Computed values

| Formula | Symmetry | Method | Result |
|---|---|---|---|
| CrLiTe2 | #187 | DFT (r2SCAN) | formation energy -0.53 eV/atom |
| PbHfV2O8 | I-4 | r2SCAN+U | shear modulus 49 GPa; Young's modulus 132 GPa |
| HoLiMgN4W | #33 | r2SCAN, for one domain at 0 K | size of the longitudinal piezoelectric coefficient d along c 136.1 pC/N |
| Sr6Ca2YO9 | R-3 | r2SCAN+rVV10 | magnetic moment 0.00 μB/atom |